Compound; Case; Theory; Remark; Thermochemical threshold at 0 K [eV]
gas-phase electron-impact dissociative ionization AsH2(OH) + e⁻ → OH⁺ + AsH2 + 2e⁻; -; PBE0-D3(BJ)//ωB97X-D3(BJ); not checked against measurements; 16.12
dissociative ionization of gaseous CoCl2(OH2) into CoCl(OH2) + Cl⁺ + 2 e⁻ by electron impact; -; CCSD(T)//ωB97X-D3(BJ); not checked against measurements; 16.70
the gas-phase dissociative electron attachment e⁻ + NiH(dmap) → Ni(dmap) + H⁻; dmap: 1-dimethylamino-2-propoxo; B2GP-PLYP-D3(BJ)//ωB97X-D3(BJ); "not checked against measurements; spin-contaminated; an electronic state is unsure"; 2.87
the gas-phase dissociative ionization e⁻ + SiCl2(OiPr) → SiCl(OiPr)⁺ + Cl + 2 e⁻; -; CCSD(T)//ωB97X-D3(BJ); not checked against measurements; 11.57
gas-phase dissociative electron attachment e⁻ + Hf(OMe)4(PH3) → Hf(OMe)3(PH3) + OCH3⁻; -; PBE0-D3(BJ)//ωB97X-D3(BJ); not checked against measurements; 3.36
gas-phase dissociative ionization e⁻ + ZrCp(OH) → ZrCp⁺ + OH + 2 e⁻; -; CCSD(T)//ωB97X-D3(BJ); not checked against measurements; 11.24
gas-phase dissociative ionization e⁻ + AlMe2(CH2Ph) → AlMe2⁺ + CH2Ph + 2 e⁻; -; r2SCAN-D4//ωB97X-D3(BJ); not checked against measurements; 9.02
the gas-phase dissociative ionization e⁻ + GaMe(SH) → GaMe + SH⁺ + 2 e⁻; -; PBE0-D3(BJ)//ωB97X-D3(BJ); not checked against measurements; 12.49